[PBE] YAH (yttrium orthoaluminate) (remark: doubtful: it includes the strain energy of another functional's geometry): energy relative to the Pm-3m structure = -78.73 meV/atom
[SevenNet-0 (machine-learned potential)] PbHfO3 in I4/m: energy relative to the Pm-3m structure = 13.57 meV/atom
[PBEsol+D3(BJ)] lanthanum aluminate in Imma (remark: doubtful: it includes the strain energy of another functional's geometry): energy relative to the Pm-3m structure = -4.39 meV/atom
[revTPSS] lead zirconate in P4mm: energy relative to the Pm-3m structure = -33.30 meV/atom
[MACE-MPA-0+D3(BJ) (machine-learned potential)] tetragonal SrZrO3 in I4/mcm: energy relative to the Pm-3m structure = -49.24 meV/atom
[PBE] cubic perovskite barium zirconate, Amm2 starting geometry: energy relative to the Pm-3m structure = 0.00 meV/atom
[PET-MAD-S 1.6 (machine-learned potential)] rhombohedral Sb in R-3m, started as R-3m (remark: doubtful: it includes the strain energy of another functional's geometry): energy relative to the Pm-3m structure = -44.83 meV/atom
[MACE-MPA-0 (machine-learned potential)] AgNbO3 in R-3: energy relative to the Pm-3m structure = -42.45 meV/atom